Na2TlBi [Pmmn] | DFT-r2SCAN | formation enthalpy: -0.4 eV per atom
Li2CaTeI2 [I4/mmm] | r2SCAN+rVV10 | formation enthalpy: -1.5 eV per atom
sodium fluoborate [P6_222] | r2SCAN+rVV10 | formation enthalpy: -3.2 eV per atom [expt.: NaBF4 (Cmcm): formation enthalpy = -1844.7 kJ/mol, or -3.1865 eV/atom (298 K)]
MgTaN2 [P63/mmc] | DFT-r2SCAN | formation enthalpy: -1.3 eV per atom
BeCH4Br2 [Pbcm] | r2SCAN+D3 | formation enthalpy: -0.6 eV per atom
NaLiZnCl4 [Pna21] | r2SCAN+rVV10 | formation enthalpy: -1.8 eV per atom
LiCe2HO3 [Immm] | DFT-r2SCAN | formation enthalpy: -2.7 eV per atom
Tilden's reagent [Pnma] | HSE06+D3 | formation enthalpy: 0.0 eV per atom